Computed values

Cu₂CoSiSe₂Te₂ in C2, #5 | r2SCAN+rVV10 (remark: not the ground state) | maximum site-projected spin moment 2.303 μ_B